Calculated properties

Ge₂SiAs₃ [#12] by r2SCAN+rVV10 -> electron effective mass m* (in-plane) 0.35 m₀, electron effective mass mn* (density of states) 1.0 m₀, 300 K effective density of conduction-band states NC 2.6e+19 cm⁻³, energy separation to the next conduction band 0.26 eV, hole effective mass mp* 0.46 m₀, effective mass of holes within the layers 0.66 m₀